Computed values

With MS0, we obtain for ordered LaAl₀.₅Ga₀.₅ [Amm2] a mean atomic volume of 28.3 Å³/atom.
With PET-OMat-S (machine-learned potential), we obtain for Ti₃MoGe₂ [P3̄m1] a mean atomic volume of 15.5 Å³/atom.
With HSE12s, we obtain for ordered In₁.₅Ga₀.₅S₁.₅Se₁.₅ [R3] a mean atomic volume of 22.5 Å³/atom.
Calculations on Ge₂AlTaO₆ [Pmm2] with DFT-PBEsol yield a mean atomic volume of 11.7 Å³/atom.
Calculations on ilmenite-type CaPbO₃ with DFT-PBEsol yield a mean atomic volume of 14.4 Å³/atom.
Calculations on K2NiF4-type Rb₂MgF₄ [I4/mmm] with DFT-r2SCAN yield a mean atomic volume of 16.2 Å³/atom.
With DFT-PBEsol, we obtain for Mg3Ga2O6 [R3m] (-1.6% biaxial strain in the (0001) plane) a mean atomic volume of 10.9 Å³/atom.
Calculations on SiGeSb [P3̄m1] with DFT-r2SCAN yield a mean atomic volume of 30.7 Å³/atom.